Relaxed structures from a DFT study of interstitial H in amorphous Sn-Zn oxide (Sn:Zn = 1:2)

They can include metastable forms and reference structures, such as a clean host or a free molecule. Learned potentials proposed many of the starting structures, and made any amorphous part.

A periodic cell (HO88Sn22Zn44, charge +1), relaxed in r2SCAN:
155
Lattice="12.4159 0 0 0 12.4159 0 0 0 12.4159" pbc="T T T"
O 1.966 6.166 0.112
Zn 8.865 8.579 0.21
Sn 4.98 8.817 0.167
O 2.96 9 0.245
Sn 2.361 4.166 0.256
O 0.79 10.689 0.361
Sn 5.192 12.045 0.643
O 2.791 2.231 0.696
O 9.128 4.054 0.682
O 10.482 11.61 0.808
O 3.127 11.81 0.784
O 0.207 7.993 1.053
O 8.843 1.379 1.323
Zn 11.511 10.004 1.327
Zn 8.561 11.874 1.319
Sn 11.245 4.025 1.388
Zn 11.172 0.899 1.511
Zn 7.491 4.938 1.502
O 4.433 7.302 1.534
Sn 2.225 7.578 1.548
O 3.971 4.499 1.569
O 0.827 3.866 1.683
O 5.461 10.251 1.658
Zn 4.899 2.825 1.787
O 9.927 8.8 1.819
Sn 1.812 10.96 2.085
O 5.138 0.978 2.171
Zn 11.219 7.273 2.154
Zn 1.618 2.091 2.256
O 0.482 0.552 2.411
O 10.455 5.557 2.356
O 6.81 3.397 2.612
O 10.807 2.559 2.774
O 2.487 9.177 2.777
Zn 8.702 2.49 2.931
O 0.023 10.501 3.117
O 8.368 11.192 3.095
O 7.074 6.125 3.227
O 1.999 6.328 3.169
Zn 5.163 6.715 3.19
Zn 2.987 4.653 3.282
Zn 6.465 10.488 3.344
Zn 9.275 9.434 3.552
Zn 3.966 0.632 3.679
O 2.827 2.746 3.735
O 2.428 11.833 3.775
O 11.623 7.277 4.063
O 4.765 4.971 4.206
Zn 10.171 5.584 4.312
Sn 6.766 4.423 4.381
O 7.485 9.123 4.373
Zn 12.267 9.096 4.437
O 5.514 11.841 4.447
Sn 0.488 12.215 4.387
Zn 11.641 2.82 4.49
O 8.824 4.024 4.51
Zn 3.141 8.741 4.491
Zn 9.222 12.017 4.578
O 8.495 1.354 4.657
Zn 7.544 7.276 4.752
O 11.897 4.685 4.936
Sn 0.775 6.281 4.905
Zn 6.601 0.954 4.955
O 4.629 7.535 5.05
O 11.016 12.316 5.082
O 0.692 1.686 5.156
O 1.415 8.181 5.272
O 10.434 9.473 5.281
O 3.656 0.973 5.645
O 2.276 5.078 5.62
O 6.703 2.866 5.685
O 9.159 6.65 5.658
Sn 2.513 2.656 5.761
O 0.6 10.9 5.987
Sn 4.294 5.561 6.114
O 6.505 5.592 6.106
O 3.582 9.861 6.088
Sn 8.78 2.745 6.17
Zn 7.833 9.757 6.252
Sn 4.598 11.708 6.347
O 10.798 2.733 6.386
Zn 10.563 7.906 6.618
O 4.055 3.63 6.711
Sn 11.018 10.955 6.692
O 8.912 11.317 6.676
O 12.061 6.483 6.795
Zn 1.696 9.482 6.767
O 6.061 10.379 6.835
O 6.086 0.641 6.901
Sn 5.114 8.576 6.911
Zn 11.215 4.601 6.991
O 7.087 8.037 6.975
Zn 12.266 1.64 7.198
Zn 5.487 2.465 7.265
O 1.663 2.199 7.541
O 8.88 4.378 7.49
Sn 8.054 6.311 7.456
O 4.287 6.825 7.66
Zn 7.562 12.239 7.845
O 11.459 9.422 7.894
O 11.448 0.014 8.009
O 8.51 1.803 8.036
O 1.723 8.084 8.084
O 9.581 7.352 8.226
O 3.773 11.84 8.173
Zn 2.861 1.011 8.545
Sn 0.488 6.55 8.612
O 11.986 4.757 8.84
O 4.644 9.085 8.807
O 6.049 3.278 8.867
Zn 10.079 1.116 8.974
Sn 7.927 3.666 9.241
O 7.454 5.697 9.33
Zn 0.233 9.426 9.427
Zn 4.974 10.92 9.386
O 11.803 1.948 9.493
O 2.227 5.969 9.474
Sn 3.314 7.746 9.48
O 6.851 11.575 9.544
O 3.498 2.35 9.694
Zn 2.771 4.122 9.691
Zn 0.263 0.264 9.784
Zn 9.952 8.13 9.906
O 12.012 7.58 10.127
O 2.053 9.348 10.161
O 9.668 3.724 10.394
Sn 11.828 3.623 10.541
O 11.944 11.012 10.542
O 2.042 12.384 10.488
Zn 5.196 2.945 10.613
O 9.305 0.675 10.732
Zn 6.921 0.654 10.807
Zn 7.093 6.814 10.948
Zn 7.427 10.319 10.941
O 7.362 2.594 11.005
O 1.321 3.611 11.015
O 9.301 9.728 10.967
O 4.598 7.383 11.056
O 3.984 4.348 11.332
Zn 10.133 11.426 11.293
Zn 3.039 1.406 11.41
O 9.095 7.113 11.378
O 4.627 10.611 11.376
H 12.379 10.932 11.435
Sn 2.495 10.672 11.548
O 5.073 1.054 11.607
Zn 9.517 5.367 11.682
Zn 0.196 6.828 11.851
O 6.901 8.676 11.94
Sn 9.127 2.303 11.996
O 11.512 5.138 11.976
O 11.2 2.441 12.364
O 6.676 5.646 12.409
Zn 4.777 5.771 12.405
O 7.148 11.778 12.392

A periodic cell (HO88Sn22Zn44, charge +1), relaxed in HSE06:
155
Lattice="12.4159 0 0 0 12.4159 0 0 0 12.4159" pbc="T T T"
O 6.648 5.651 0.004
O 1.99 6.151 0.122
Zn 8.86 8.576 0.204
Sn 4.967 8.819 0.167
Sn 2.355 4.153 0.273
O 2.958 9.012 0.268
O 0.794 10.682 0.367
Sn 5.183 12.038 0.632
O 2.757 2.222 0.691
O 9.129 4.068 0.667
O 10.47 11.633 0.803
O 3.127 11.788 0.791
O 0.233 7.966 1.052
O 8.845 1.41 1.312
Zn 11.493 10.042 1.341
Zn 8.556 11.909 1.333
Sn 11.241 4.038 1.377
Zn 11.164 0.924 1.502
Zn 7.485 4.937 1.498
O 4.429 7.307 1.529
Sn 2.228 7.565 1.547
O 3.95 4.477 1.582
O 5.46 10.254 1.644
O 0.81 3.868 1.672
Zn 4.91 2.823 1.812
O 9.937 8.806 1.811
Sn 1.823 10.912 2.078
O 5.127 0.962 2.157
Zn 11.237 7.286 2.164
Zn 1.601 2.088 2.258
O 0.448 0.563 2.424
O 10.476 5.563 2.352
O 6.809 3.406 2.629
O 10.803 2.592 2.769
O 2.495 9.155 2.778
Zn 8.709 2.503 2.938
O 0.035 10.49 3.108
O 8.381 11.201 3.103
O 7.076 6.123 3.243
O 1.991 6.333 3.167
Zn 5.171 6.707 3.179
Zn 2.98 4.658 3.302
Zn 6.481 10.485 3.331
Zn 9.277 9.437 3.547
Zn 3.982 0.553 3.662
O 2.401 11.825 3.743
O 2.791 2.758 3.751
O 11.635 7.279 4.074
O 4.773 4.973 4.209
Zn 10.181 5.589 4.312
Sn 6.769 4.432 4.39
O 7.497 9.12 4.366
Sn 0.472 12.203 4.36
Zn 11.655 2.837 4.482
O 8.819 4.033 4.52
Zn 3.148 8.724 4.496
Zn 12.268 9.105 4.458
O 5.537 11.828 4.455
Zn 9.209 12.023 4.612
O 8.502 1.368 4.67
Zn 7.525 7.276 4.779
O 11.916 4.7 4.95
Sn 0.786 6.297 4.906
Zn 6.608 0.961 4.967
O 4.647 7.539 5.046
O 0.686 1.661 5.141
O 11.018 12.294 5.081
O 1.421 8.186 5.275
O 10.434 9.474 5.289
O 3.672 0.936 5.615
O 2.289 5.133 5.622
Sn 2.531 2.595 5.748
O 6.717 2.875 5.682
O 9.152 6.641 5.669
O 0.591 10.896 5.966
Sn 4.284 5.559 6.103
O 6.495 5.58 6.113
O 3.6 9.863 6.085
Sn 8.785 2.761 6.171
Zn 7.828 9.749 6.249
O 10.798 2.744 6.382
Sn 4.621 11.697 6.35
Zn 10.558 7.901 6.629
O 4.044 3.618 6.669
Sn 11.02 10.953 6.69
O 8.916 11.308 6.68
O 12.079 6.493 6.807
Zn 1.712 9.492 6.756
O 6.06 10.362 6.843
O 6.088 0.64 6.895
Sn 5.109 8.565 6.904
Zn 11.272 4.593 6.986
O 7.071 8.016 6.957
Zn 12.269 1.599 7.142
Zn 5.501 2.486 7.25
O 1.672 2.148 7.503
O 8.85 4.372 7.494
Sn 8.047 6.303 7.455
O 4.271 6.827 7.635
Zn 7.564 12.244 7.849
O 11.455 9.437 7.897
O 11.446 0.016 8
O 8.521 1.812 8.024
O 1.71 8.113 8.105
O 9.544 7.37 8.224
O 3.794 11.844 8.161
Zn 2.875 1.006 8.554
Sn 0.497 6.562 8.613
O 12.011 4.764 8.844
O 4.636 9.075 8.792
O 6.059 3.251 8.874
Zn 10.092 1.142 8.975
Sn 7.926 3.662 9.237
O 7.45 5.683 9.323
Zn 0.234 9.419 9.435
Zn 4.979 10.909 9.38
O 11.814 1.952 9.51
O 2.233 5.995 9.463
Sn 3.304 7.765 9.479
O 6.852 11.579 9.551
O 3.476 2.358 9.702
Zn 2.761 4.141 9.724
Zn 0.259 0.265 9.797
Zn 9.94 8.129 9.906
O 12.016 7.571 10.121
O 2.059 9.343 10.184
O 9.672 3.725 10.377
Sn 11.83 3.629 10.537
O 2.045 12.367 10.494
Zn 5.181 2.94 10.604
O 11.949 11.012 10.553
O 9.318 0.692 10.736
Zn 6.925 0.657 10.822
O 7.382 2.598 10.999
O 1.309 3.64 11.029
Zn 7.088 6.8 10.959
O 9.292 9.734 10.975
Zn 7.42 10.324 10.957
O 4.566 7.405 11.055
Zn 10.132 11.432 11.292
Zn 3.034 1.401 11.412
O 3.975 4.335 11.351
O 9.08 7.11 11.373
O 4.617 10.608 11.378
H 12.383 10.931 11.441
O 5.07 1.048 11.61
Sn 2.495 10.669 11.557
Zn 9.533 5.368 11.66
Zn 0.218 6.815 11.85
O 6.879 8.678 11.946
Sn 9.134 2.319 11.988
O 11.512 5.136 11.965
O 11.191 2.463 12.36
Zn 4.749 5.779 12.401
O 7.138 11.785 12.405

A periodic cell (O88Sn22Zn44), relaxed in r2SCAN:
154
Lattice="12.4159 0 0 0 12.4159 0 0 0 12.4159" pbc="T T T"
O 6.665 5.691 0.042
O 1.996 6.194 0.106
Sn 4.947 8.9 0.13
Zn 8.898 8.632 0.226
Sn 2.398 4.223 0.307
O 2.915 9.109 0.323
O 0.793 10.748 0.508
Sn 5.165 12.066 0.633
O 9.164 4.064 0.655
O 2.904 2.314 0.773
O 10.462 11.642 0.85
O 3.112 11.874 0.789
O 0.244 7.986 1.078
O 8.848 1.399 1.333
Zn 8.551 11.887 1.311
Sn 11.269 4.051 1.406
O 4.407 7.326 1.419
Zn 11.547 10.082 1.353
Zn 11.165 0.917 1.546
Zn 7.553 4.878 1.477
Sn 2.25 7.585 1.567
O 0.858 3.889 1.704
O 4.038 4.581 1.673
O 5.432 10.278 1.661
Zn 4.875 2.818 1.8
O 9.959 8.838 1.832
Sn 1.949 10.855 2.126
O 5.161 0.975 2.188
Zn 11.231 7.306 2.168
Zn 1.645 2.098 2.274
O 10.459 5.587 2.356
O 0.433 0.661 2.475
O 6.821 3.378 2.63
Zn 5.184 6.152 2.652
O 10.791 2.614 2.796
O 2.596 9.112 2.868
Zn 8.713 2.488 2.954
O 0.105 10.505 3.141
O 8.331 11.18 3.086
O 7.076 6.059 3.185
O 1.98 6.322 3.171
Zn 2.934 4.648 3.392
Zn 6.437 10.482 3.352
Zn 9.241 9.414 3.56
Zn 4.001 0.639 3.702
O 2.836 2.746 3.771
O 2.452 11.871 3.76
O 11.613 7.298 4.084
O 4.785 4.953 4.245
Zn 10.152 5.624 4.325
Sn 6.786 4.402 4.41
O 7.45 9.099 4.38
Zn 12.273 9.117 4.448
Sn 0.499 12.238 4.362
Zn 11.666 2.828 4.502
O 8.837 4.033 4.538
O 5.523 11.843 4.484
Zn 9.212 12.012 4.545
Zn 3.203 8.659 4.588
O 8.497 1.358 4.677
Zn 7.341 7.248 4.763
O 11.894 4.706 4.92
Sn 0.765 6.297 4.921
Zn 6.613 0.95 5.005
O 11.008 12.32 5.021
O 0.707 1.696 5.2
O 10.422 9.5 5.246
O 4.656 7.54 5.257
O 1.411 8.19 5.29
O 2.297 5.111 5.615
O 9.104 6.718 5.633
O 3.674 0.985 5.665
O 6.727 2.875 5.735
Sn 2.533 2.656 5.804
O 0.607 10.954 5.982
Sn 4.321 5.619 6.15
O 6.544 5.634 6.103
O 3.568 9.891 6.142
Sn 8.808 2.746 6.195
Zn 7.825 9.734 6.242
O 10.82 2.753 6.393
Sn 4.589 11.713 6.385
Zn 10.563 7.931 6.591
O 4.074 3.665 6.726
Sn 11.012 10.982 6.656
O 8.891 11.31 6.653
O 12.049 6.472 6.805
Zn 1.658 9.514 6.781
O 6.082 0.658 6.939
O 6.07 10.4 6.87
Zn 11.209 4.609 7.017
Sn 5.12 8.592 7.008
O 7.097 8.072 7.096
Zn 12.286 1.639 7.221
Zn 5.492 2.486 7.309
O 8.923 4.412 7.49
Sn 8.091 6.346 7.467
O 1.676 2.23 7.582
O 4.339 6.791 7.798
O 11.523 9.408 7.788
Zn 7.537 12.174 7.84
O 11.364 0.066 7.929
O 8.526 1.844 8.07
O 1.742 8.068 8.057
O 9.633 7.363 8.239
O 3.779 11.887 8.211
Zn 2.834 1.029 8.62
Sn 0.471 6.581 8.623
O 6.081 3.345 8.882
O 12.014 4.763 8.863
O 4.607 9.144 8.852
Zn 10.077 1.07 9.01
Sn 7.977 3.676 9.243
O 7.531 5.717 9.368
O 11.827 1.949 9.501
O 2.188 5.986 9.53
Sn 3.275 7.776 9.472
Zn 0.162 9.502 9.453
Zn 4.941 10.97 9.454
O 6.85 11.591 9.567
O 3.533 2.401 9.706
Zn 2.769 4.149 9.714
Zn 0.237 0.281 9.907
Zn 9.964 8.156 9.925
O 12.003 7.604 10.136
O 2.023 9.34 10.18
O 9.72 3.73 10.398
O 2.088 0.064 10.517
O 12.044 11.028 10.451
Zn 5.234 2.96 10.611
Sn 11.88 3.619 10.557
O 9.362 0.637 10.781
Zn 6.956 0.667 10.829
O 7.413 2.6 11.001
Zn 7.19 6.833 10.997
O 4.544 7.471 11.043
O 9.344 9.753 10.992
Zn 7.487 10.356 10.953
O 1.367 3.579 11.079
Zn 10.391 11.383 11.311
O 4.002 4.356 11.37
O 9.151 7.131 11.429
O 4.568 10.663 11.397
Zn 3.076 1.468 11.46
O 5.104 1.114 11.627
Sn 2.309 10.726 11.558
Zn 9.589 5.373 11.651
Zn 0.218 6.868 11.853
O 6.898 8.7 11.929
Sn 9.178 2.287 11.995
O 11.565 5.149 11.985
Zn 4.785 5.876 12.207
O 11.24 2.459 12.386
O 7.13 11.79 12.402

A periodic cell (O88Sn22Zn44), relaxed in HSE06:
154
Lattice="12.4159 0 0 0 12.4159 0 0 0 12.4159" pbc="T T T"
O 7.126 11.792 -0.001
O 6.625 5.69 0.051
O 2.021 6.176 0.116
Sn 4.937 8.897 0.139
Zn 8.902 8.621 0.222
Sn 2.393 4.209 0.329
O 2.914 9.118 0.352
O 0.808 10.745 0.508
O 9.162 4.081 0.642
Sn 5.166 12.056 0.623
O 2.89 2.307 0.784
O 10.452 11.665 0.835
O 3.123 11.848 0.798
O 0.276 7.96 1.076
O 8.858 1.43 1.322
Zn 8.55 11.92 1.325
Sn 11.265 4.064 1.397
O 4.4 7.323 1.412
Zn 11.538 10.128 1.357
Zn 11.144 0.947 1.533
Zn 7.541 4.867 1.465
Sn 2.257 7.564 1.571
O 0.843 3.887 1.691
O 4.013 4.564 1.697
O 5.434 10.277 1.65
Zn 4.859 2.803 1.817
O 9.976 8.845 1.822
Sn 1.969 10.796 2.113
O 5.157 0.954 2.176
Zn 11.256 7.323 2.179
Zn 1.63 2.098 2.286
O 10.485 5.597 2.349
O 0.385 0.69 2.49
O 6.814 3.38 2.645
Zn 5.186 6.114 2.616
O 10.784 2.657 2.794
O 2.614 9.084 2.873
Zn 8.717 2.503 2.962
O 0.122 10.493 3.124
O 8.345 11.188 3.094
O 7.067 6.048 3.182
O 1.962 6.323 3.17
Zn 6.455 10.478 3.338
Zn 2.93 4.66 3.433
Zn 9.251 9.419 3.55
Zn 4.022 0.545 3.681
O 2.424 11.865 3.712
O 2.801 2.762 3.794
O 11.627 7.306 4.096
O 4.793 4.96 4.254
Zn 10.163 5.63 4.322
Sn 0.483 12.225 4.33
Sn 6.784 4.408 4.415
O 7.46 9.085 4.359
Zn 11.682 2.849 4.497
O 8.828 4.047 4.547
Zn 12.278 9.131 4.465
O 5.552 11.827 4.498
Zn 3.215 8.642 4.6
Zn 9.193 12.021 4.582
O 8.505 1.377 4.694
Zn 7.327 7.237 4.758
O 11.913 4.726 4.939
Sn 0.773 6.318 4.93
Zn 6.621 0.961 5.024
O 11.008 12.29 5.008
O 0.703 1.669 5.186
O 10.423 9.502 5.249
O 4.675 7.544 5.271
O 1.418 8.2 5.295
O 3.686 0.937 5.631
O 2.317 5.188 5.623
O 9.095 6.721 5.632
O 6.739 2.887 5.736
Sn 2.551 2.582 5.795
O 0.601 10.951 5.955
Sn 4.313 5.62 6.146
O 6.54 5.627 6.106
O 3.595 9.894 6.144
Sn 8.814 2.771 6.196
Zn 7.833 9.699 6.218
O 10.821 2.766 6.384
Sn 4.61 11.703 6.392
Zn 10.566 7.934 6.6
Sn 11.015 10.982 6.649
O 8.886 11.286 6.644
O 4.058 3.649 6.685
O 12.064 6.485 6.821
Zn 1.673 9.526 6.772
O 6.083 0.659 6.941
O 6.086 10.395 6.887
Zn 11.234 4.612 7.022
Sn 5.124 8.583 7.011
O 7.085 8.058 7.092
Zn 12.283 1.605 7.173
Zn 5.51 2.511 7.303
O 1.684 2.171 7.55
O 8.925 4.433 7.483
Sn 8.09 6.345 7.459
O 4.323 6.794 7.786
O 11.524 9.427 7.786
Zn 7.479 12.061 7.82
O 11.337 0.073 7.906
O 8.541 1.903 8.068
O 1.728 8.097 8.081
O 9.604 7.388 8.231
O 3.798 11.89 8.203
Zn 2.845 1.022 8.64
Sn 0.478 6.594 8.627
O 4.599 9.137 8.84
O 6.091 3.348 8.886
O 12.036 4.773 8.873
Zn 10.077 1.097 9
Sn 7.985 3.677 9.228
O 7.538 5.709 9.354
O 11.833 1.95 9.52
O 2.191 6.012 9.526
Sn 3.264 7.794 9.466
Zn 0.161 9.513 9.464
Zn 4.933 10.959 9.461
O 6.842 11.577 9.584
O 3.521 2.407 9.719
Zn 2.761 4.165 9.752
Zn 9.954 8.153 9.924
Zn 0.239 0.293 9.955
O 12.007 7.602 10.132
O 2.032 9.349 10.2
O 9.725 3.735 10.386
O 12.016 11.041 10.442
O 2.095 0.052 10.536
Zn 5.233 2.959 10.603
Sn 11.882 3.623 10.554
Zn 6.979 0.665 10.837
O 9.353 0.663 10.778
O 7.427 2.61 10.991
Zn 7.187 6.812 11.007
O 4.509 7.496 11.041
O 9.326 9.749 10.998
Zn 7.468 10.344 10.977
O 1.356 3.595 11.097
Zn 10.36 11.39 11.298
O 3.992 4.339 11.395
O 9.136 7.124 11.423
O 4.564 10.652 11.405
Zn 3.087 1.467 11.468
O 5.11 1.102 11.628
Zn 9.609 5.373 11.631
Sn 2.324 10.724 11.571
Zn 0.242 6.857 11.851
O 6.873 8.69 11.942
Sn 9.18 2.31 11.984
O 11.571 5.147 11.976
Zn 4.75 5.893 12.181
O 11.226 2.482 12.381

A periodic cell (HO88Sn22Zn44, charge +1), relaxed in r2SCAN:
155
Lattice="12.4159 0 0 0 12.4159 0 0 0 12.4159" pbc="T T T"
O 6.667 5.709 0.049
O 1.981 6.202 0.121
Zn 8.891 8.61 0.228
Sn 4.983 8.87 0.165
Sn 2.396 4.225 0.31
O 2.958 9.08 0.296
O 0.801 10.731 0.395
O 9.163 4.077 0.676
Sn 5.206 12.074 0.667
O 2.892 2.307 0.765
O 10.483 11.621 0.832
O 3.136 11.861 0.806
O 0.222 8.021 1.076
O 8.879 1.392 1.34
Sn 11.275 4.046 1.417
Zn 11.525 10.033 1.365
Zn 8.565 11.885 1.355
Zn 11.175 0.913 1.536
Zn 7.541 4.886 1.484
O 4.403 7.33 1.45
Sn 2.239 7.608 1.567
O 0.862 3.884 1.715
O 4.034 4.582 1.665
O 5.47 10.276 1.671
Zn 4.874 2.826 1.814
O 9.935 8.817 1.845
Sn 1.863 10.937 2.108
O 5.161 0.984 2.207
Zn 11.234 7.299 2.182
Zn 1.641 2.093 2.272
O 0.476 0.592 2.437
O 10.479 5.577 2.377
O 6.827 3.375 2.63
Zn 5.177 6.16 2.68
O 10.822 2.588 2.8
O 2.532 9.171 2.832
Zn 8.725 2.485 2.961
O 0.06 10.513 3.129
O 8.366 11.176 3.12
O 7.076 6.061 3.191
O 1.979 6.339 3.168
Zn 2.923 4.652 3.379
Zn 6.46 10.478 3.377
Zn 9.254 9.398 3.592
Zn 3.988 0.636 3.711
O 2.837 2.743 3.761
O 2.437 11.861 3.782
O 11.621 7.314 4.094
O 4.783 4.938 4.239
Zn 10.145 5.625 4.334
Sn 6.791 4.401 4.408
O 7.466 9.109 4.417
Sn 0.496 12.234 4.392
Zn 11.663 2.842 4.515
O 8.845 4.023 4.535
Zn 3.217 8.678 4.526
Zn 12.299 9.126 4.47
O 5.528 11.846 4.481
Zn 9.227 12.006 4.595
O 8.509 1.353 4.681
Zn 7.332 7.254 4.764
O 11.884 4.713 4.949
Sn 0.768 6.302 4.922
Zn 6.618 0.953 4.993
O 11.022 12.329 5.093
O 0.708 1.698 5.191
O 4.66 7.544 5.224
O 1.447 8.184 5.287
O 10.445 9.492 5.296
O 2.294 5.095 5.595
O 9.093 6.71 5.63
O 3.675 0.993 5.673
O 6.731 2.873 5.729
Sn 2.54 2.673 5.793
O 0.598 10.899 5.988
Sn 4.318 5.622 6.132
O 6.535 5.633 6.101
O 3.593 9.896 6.106
Sn 8.807 2.745 6.194
Zn 7.835 9.743 6.287
O 10.821 2.743 6.411
Sn 4.605 11.72 6.379
Zn 10.548 7.916 6.595
O 4.074 3.675 6.731
Sn 11.023 10.971 6.709
O 8.915 11.321 6.691
O 12.058 6.495 6.81
Zn 1.73 9.504 6.763
O 6.09 0.661 6.935
O 6.073 10.402 6.888
Zn 11.208 4.616 7.02
Sn 5.12 8.593 6.987
O 7.095 8.07 7.11
Zn 12.294 1.65 7.21
Zn 5.494 2.491 7.292
O 8.909 4.398 7.496
Sn 8.079 6.335 7.463
O 1.682 2.237 7.572
O 4.307 6.809 7.769
O 11.432 9.448 7.932
Zn 7.561 12.229 7.858
O 11.47 0.031 8.023
O 8.532 1.823 8.063
O 1.702 8.111 8.098
O 9.638 7.325 8.234
O 3.775 11.878 8.203
Zn 2.873 1.047 8.58
Sn 0.465 6.574 8.633
O 4.593 9.147 8.836
O 6.077 3.304 8.89
O 12.003 4.765 8.868
Zn 10.104 1.131 8.989
Sn 7.962 3.68 9.255
O 7.502 5.71 9.357
Zn 0.236 9.458 9.435
Zn 4.981 10.965 9.411
O 11.827 1.963 9.516
O 2.194 5.992 9.519
Sn 3.285 7.772 9.473
O 6.861 11.603 9.573
O 3.515 2.389 9.722
Zn 2.764 4.149 9.716
Zn 0.277 0.282 9.806
Zn 9.969 8.168 9.896
O 12.012 7.609 10.151
O 2.038 9.38 10.19
O 9.706 3.736 10.409
O 2.056 0.025 10.526
Zn 5.221 2.953 10.622
Sn 11.871 3.631 10.571
O 11.957 11.039 10.571
O 9.328 0.692 10.749
Zn 6.946 0.68 10.835
O 7.393 2.619 11.028
Zn 7.186 6.823 10.981
O 4.564 7.465 11.04
O 9.31 9.747 10.975
Zn 7.438 10.339 10.956
O 1.359 3.597 11.081
Zn 10.145 11.441 11.319
O 3.995 4.357 11.366
O 9.15 7.137 11.403
O 4.632 10.656 11.396
Zn 3.054 1.462 11.454
H 12.388 10.955 11.466
O 5.092 1.091 11.635
Sn 2.493 10.718 11.564
Zn 9.584 5.386 11.67
Zn 0.207 6.867 11.869
O 6.91 8.69 11.941
Sn 9.162 2.316 12.01
O 11.557 5.152 12.001
Zn 4.787 5.865 12.213
O 11.231 2.461 12.39
O 7.162 11.8 12.414

A periodic cell (HO88Sn22Zn44, charge +1), relaxed in HSE06:
155
Lattice="12.4159 0 0 0 12.4159 0 0 0 12.4159" pbc="T T T"
O 7.151 11.805 0.009
O 6.627 5.713 0.062
O 2.01 6.184 0.126
Zn 8.891 8.609 0.224
Sn 4.968 8.875 0.17
Sn 2.39 4.211 0.332
O 2.949 9.112 0.346
O 0.809 10.733 0.4
O 9.16 4.094 0.657
Sn 5.198 12.067 0.654
O 2.874 2.3 0.774
O 10.466 11.648 0.821
O 3.139 11.842 0.806
O 0.262 7.991 1.078
O 8.885 1.423 1.327
Sn 11.268 4.065 1.407
O 4.397 7.327 1.437
Zn 11.509 10.09 1.379
Zn 8.557 11.919 1.366
Zn 11.143 0.95 1.529
Zn 7.536 4.883 1.476
Sn 2.25 7.576 1.572
O 0.844 3.885 1.7
O 4.01 4.564 1.689
O 5.465 10.279 1.66
Zn 4.862 2.814 1.832
O 9.953 8.83 1.837
Sn 1.908 10.839 2.086
O 5.158 0.964 2.193
Zn 11.258 7.32 2.193
Zn 1.621 2.091 2.281
O 10.497 5.594 2.366
O 0.401 0.643 2.465
O 6.822 3.385 2.645
Zn 5.182 6.123 2.64
O 10.799 2.645 2.798
O 2.56 9.119 2.851
Zn 8.723 2.506 2.967
O 0.093 10.495 3.107
O 8.377 11.185 3.126
O 7.068 6.058 3.196
O 1.962 6.331 3.168
Zn 2.922 4.657 3.42
Zn 6.476 10.474 3.365
Zn 9.259 9.404 3.587
Zn 4.007 0.545 3.689
O 2.408 11.857 3.712
O 2.803 2.753 3.781
O 11.634 7.317 4.107
O 4.791 4.947 4.248
Zn 10.157 5.628 4.329
Sn 0.481 12.221 4.344
Sn 6.789 4.413 4.416
O 7.477 9.105 4.408
Zn 11.678 2.856 4.504
O 8.834 4.04 4.548
Zn 12.305 9.137 4.486
O 5.553 11.83 4.492
Zn 3.23 8.651 4.555
Zn 9.212 12.017 4.625
O 8.514 1.371 4.693
Zn 7.318 7.252 4.772
Sn 0.777 6.317 4.93
Zn 6.623 0.963 5.004
O 11.905 4.726 4.964
O 11.026 12.303 5.08
O 0.704 1.669 5.176
O 4.682 7.543 5.247
O 1.451 8.188 5.296
O 10.448 9.494 5.298
O 3.681 0.938 5.636
O 2.312 5.163 5.606
O 9.086 6.705 5.636
O 6.741 2.884 5.725
Sn 2.558 2.597 5.783
O 0.595 10.899 5.953
Sn 4.31 5.62 6.133
O 6.528 5.622 6.112
O 3.611 9.896 6.115
Sn 8.81 2.765 6.192
Zn 7.833 9.732 6.282
O 10.819 2.75 6.405
Sn 4.629 11.706 6.386
Zn 10.548 7.913 6.599
O 4.059 3.655 6.69
Sn 11.03 10.971 6.697
O 8.921 11.312 6.69
O 12.074 6.501 6.824
Zn 1.739 9.517 6.755
O 6.091 0.663 6.93
O 6.077 10.388 6.901
Zn 11.259 4.605 7.017
Sn 5.125 8.581 6.995
Zn 12.297 1.604 7.147
O 7.086 8.054 7.103
Zn 5.51 2.514 7.281
O 1.69 2.177 7.538
O 8.888 4.398 7.499
Sn 8.078 6.33 7.459
O 4.293 6.808 7.763
O 11.444 9.465 7.921
Zn 7.559 12.223 7.856
O 11.465 0.033 8.01
O 8.539 1.84 8.051
O 1.688 8.136 8.119
O 9.612 7.345 8.229
O 3.8 11.883 8.195
Zn 2.884 1.039 8.598
Sn 0.471 6.583 8.636
O 4.588 9.138 8.828
O 6.086 3.293 8.895
O 12.027 4.77 8.876
Zn 10.112 1.16 8.984
Sn 7.963 3.681 9.247
O 7.507 5.701 9.352
Zn 0.235 9.451 9.442
Zn 4.989 10.956 9.408
O 11.834 1.966 9.534
O 2.194 6.015 9.513
Sn 3.273 7.787 9.465
O 6.865 11.604 9.579
O 3.497 2.397 9.734
Zn 0.269 0.283 9.819
Zn 2.753 4.165 9.753
Zn 9.957 8.163 9.899
O 12.014 7.601 10.146
O 2.043 9.373 10.216
O 9.71 3.738 10.391
O 2.057 0.015 10.529
Zn 5.211 2.95 10.614
Sn 11.874 3.634 10.57
O 11.961 11.038 10.58
O 9.337 0.711 10.749
Zn 6.954 0.681 10.846
O 7.409 2.624 11.018
Zn 7.184 6.808 10.998
O 4.517 7.495 11.045
O 9.3 9.751 10.982
Zn 7.429 10.339 10.971
O 1.349 3.614 11.1
Zn 10.14 11.448 11.312
O 3.986 4.342 11.391
O 9.135 7.135 11.403
O 4.621 10.648 11.397
Zn 3.052 1.46 11.462
H 12.39 10.952 11.469
O 5.09 1.085 11.636
Zn 9.603 5.388 11.644
Sn 2.492 10.72 11.566
Zn 0.233 6.857 11.867
O 6.884 8.69 11.949
Sn 9.167 2.335 11.997
O 11.561 5.153 11.987
Zn 4.752 5.885 12.187
O 11.218 2.489 12.385
